Computed values

Task: estimate the LDA result for YTa7Se4 (C2/m) (close pair).
Answer: density of states within about 0.4 eV of the Fermi level 0.611 states/eV per atom